compound, symmetry, system, method, remark, result
clean Mo(110), -, "O atom (bonded to H and C, and to Mo of the surface) of intact adsorbed acetic acid, adsorption density 0.89 nm⁻²", PBEsol ΔSCF on r2SCAN+rVV10 geometries, not checked against measurements, "oxygen 1s binding energy plus the work function of the adsorbate-free surface, relative to the 1s binding energy of oxygen bonded to hydrogen and carbon in AcOH vapor -1.82 eV"
reactant complex (RC) of the oxidative addition Pt(CH₃)₂(g) + HI(g) → PtH(CH₃)₂I(g), -, in the singlet electronic state, PBE0-D3(BJ)//ωB97X-D3(BJ), not checked against measurements, H − H(separated reactants) at 298 K -53.6 kJ/mol
(101̄0)-plane 180° domain wall of wz-Al₀.₉₂₆Ca₀.₀₃₇Si₀.₀₃₇N, -, "inversion domain boundary of zigzag IDB* type, one randomly generated alloy arrangement with 216 sites", r2SCAN+rVV10, not checked against measurements, domain-wall energy 233 mJ/m²; average activation energy per unit wall area for moving a flat domain wall by one step 541 mJ/m²
the gas-phase dissociative electron attachment e⁻ + SbH2Br → SbHBr + H⁻, -, -, r2SCAN-D4//ωB97X-D3(BJ), not checked against measurements, thermodynamic energy threshold E_thr at 0 K 1.92 eV
gaseous Cu(OMe)2, -, name: dimethoxocopper, B2GP-PLYP-D3(BJ)//ωB97X-D3(BJ), not checked against measurements, vertical ionization potential 8.38 eV
amorphous In-Ga-Zn oxide (In:Ga:Zn = 1:2:1), -, "O atom (bonded to 2 Ga and 1 Zn; 2.52 Å from the defect) at interstitial H (charge -1; as H on metal; nearest metals Ga at 1.7 Å, Zn at 1.7 Å, Ga at 2.5 Å, Zn at 2.7 Å and Ga at 3.0 Å)", LAK on r2SCAN geometries, such values missed their lab check; a learned potential made the glass; usually not the lowest form at this charge; includes a lasting rearrangement of the glass, ¹⁷O quadrupole coupling C_Q (eQV_zz/h) 4.43 MHz
polar Pca2₁ phase of ZrO₂ with 6.25 cat.% Al and F on 3.12% of anion sites, -, "stress-free, one Zr₃₀Al₂O₆₂F₂ SQS, most favourable unconstrained ferroelectric reversal path identified in a cell of 32 f.u.", LDA, not checked against measurements, activation barrier for ferroelectric switching 35.5 meV per formula unit
Sc in place of Hf at the 180° domain wall on (010) in polar orthorhombic (Pca21) HfO2, -, "with the tetragonal pattern kept and the polar layers in register, charge -1, defect at (0, 0, 0) of the non-polar parent's cell, one defect per 53 Å² of wall", HSE06 on r2SCAN+rVV10 geometries, "not checked against measurements; uncorrected for its images' field, which can attract the wall", "trapping energy of the defect at the domain wall, positive if attractive 0.001 eV; defect energy offset between the two domains, magnitude 0.001 eV"
gas-phase reaction SiHMe(OEt)2 + HF → SiHF(OEt)2 + CH4, -, -, ωB97M(2)//PBE0-D3(BJ), not checked against measurements; the barrier from the reactants' complex may be much higher, "apparent enthalpy barrier of the single step at 298 K, relative to infinitely separated reactants 134.0 kJ/mol"
diffusion of the As interstitial or interstitialcy along the Σ19 (331)[1-10] symmetric tilt grain boundary in diamond-cubic Si, -, charge 0, HSE06, not checked against measurements, migration barrier along [11̄0] 0.73 eV
model 2 of the SiO₂/Si(001) interface, -, "Si dangling bond (backed by three Si, a centre of the Pb family) near the interface, 1.2 Å into the Si from interface 2, total charge 0, reaction: Si-H + H′2 → Si-H′ + HH′", r2SCAN+rVV10, one path at one site in one model; the reactants have a lower arrangement; the same calculation in HSE06 missed its lab check, initial-state energy EIS referenced to the isolated neutral passivated dangling bond and H₂(g) 0.34 eV
cubic Ag, Fm3̄m, Ag-site Li at the (111) ISF, r2SCAN (VASP), not checked against measurements, "ΔE_seg (site adjacent to the fault plane, nearest position, negative = segregation favored) -0.005 eV"
L12 PdCu₃, -, "no grain boundaries, completely diffuse surface scattering, orientation average", r2SCAN + a Boltzmann size-effect model, not checked against measurements; its bulk resistivity comes from a calculation that missed its lab check, "ρ_film (5 nm, 295 K) 9.87 μΩ·cm; ρ_film (10 nm, 295 K) 6.60 μΩ·cm; ρ_film (20 nm, 295 K) 4.76 μΩ·cm; ρ_film (50 nm, 295 K) 3.54 μΩ·cm"
zinc-blende GeSi, -, "phosphorus interstitial (Pᵢ), ordered cell, defect charge +1", r2SCAN, "rough, as an atom is too loosely held to be harmonic", P–Si stretching force constant for the 3 nearest Si neighbors 4.1 eV/Å²; P–Ge stretching force constant for the 3 nearest Ge neighbors 3.7 eV/Å²
"Hf₀.₅Zr₀.₅O₂ (polar orthorhombic, Pca2_1) co-doped with La on 6.25% and Ge on 3.12% of cation sites, with charge-compensating vacancies on 1.56% of the O sublattice", -, "zero external stress, random alloy modelled by one Zr₁₅Hf₁₄La₂GeO₆₃ SQS", LDA, not checked against measurements, a lattice parameter 5.224 Å; b-axis length 5.043 Å; unit-cell parameter c 5.066 Å
isolated system of one neutral chromium atom and one neutral iodine atom, -, "lowest electronic state found, relative to the separated-atom limit", scalar-relativistic CCSD(T), "not checked against measurements; less sure, as one determinant describes the pair poorly", interaction potential at an internuclear distance of 0.4 Å 3842.4 eV